LaGaSe3 (space group No. 161) was studied in SevenNet-0 (machine-learned potential), where its volume equals 31 Å^3/atom.